PBE+D3 gives K6Si2O7 [P2_1/c] (pressure: 4 GPa) a calculated direct band gap of 4.142 eV. MACE-MPA-0 (machine-learned potential) gives MgZnO2 [P3m1] an elastic modulus C44 of 40.91 GPa, a ν (Hill average) of 0.346, a longitudinal wave velocity of the polycrystalline aggregate of 6.678 km/s, a transverse sound velocity v_t of the polycrystalline aggregate of 3.244 km/s and a Θ_D (elastic) of 470.7 K. PBE+U gives CsRbNiF6 [F-43m] a calculated E_gap of 2.63 eV. DFT (PBE) gives RuPd [P4/mmm] (at the lattice parameters of MnPd) a near-Fermi-level density of states (DOS, window half-width ≈ 0.4 eV) of 1.475 states/eV per atom. r2SCAN meta-GGA predicts that Ir3Al [Pm-3m] (at the lattice parameters of Ir3In) (remark: without LO-TO splitting) has a highest-frequency Γ mode without LO–TO splitting of 188 cm⁻¹. PW91 predicts that Cr2WHfN4 [P3m1] (remark: doubtful) has a near-Fermi-level density of states (DOS, window half-width ≈ 0.4 eV) of 0.524 states/eV per atom. DFT (PBEsol) gives Ge3Si5 [Pmm2] (ε_biax = +2% in the (001) plane) (remark: doubtful: the gap is so narrow that the bands may be crossed or inverted) a calculated E_gap of 0.02 eV. r2SCAN meta-GGA predicts that VTaSe4 [P-6m2] (ε_biax = -1.6% in the (0001) plane) has a calculated E_gap of 0.00 eV.